First-principles data

Fr2KGaCl6 (space group Fm-3m) by r²SCAN+rVV10 → volume 30.3 Å3/atom